crystal	space group	system	theory	remark	result
Ga2Te5	I4/m	(101) surface, 20.6 Å film	LDA	doubtful: it includes the strain energy of another functional's geometry	γ_surf 0.40 J/m2
Cd1 O8 Sn7	Amm2	-	rVV10	-	K_0 37 GPa
Cs2ZrSe3	Cmcm	Nb substituting for Zr, 1 in 4	PBEsol	-	net μ_spin per cell 1 μB; maximum site-projected spin moment 0.465 μB
Hf6 In1 N1(11-20) surface	R-3	12.6 Å film	optB88-vdW	-	work function Φ 3.79 eV
Ba2 H3 I1	P-3m1	substitutional Sr on the Ba site (Sr_Ba), 25% Sr	HSE06	-	a 4.433 Å; lattice constant c 8.008 Å; average distance from the dopant site to its 4 nearest neighbors 2.536 Å; relative change in mean atomic volume -3.898 %
BiTe2Br4	P-1	sheet, 2 layers	SCAN+rVV10	-	E_vac − E_VBM 6.82 eV
Ir4CuGa3	I4/mmm	-	PBEsol	-	lowest q = 0 optical phonon frequency ν_opt (minus sign if imaginary) 87.53 cm-1
Al4 As3 In1 P2(100) surface	Imm2	8.0 Å film	PBEsol+D3(BJ)	-	E_vac − E_VBM 5.10 eV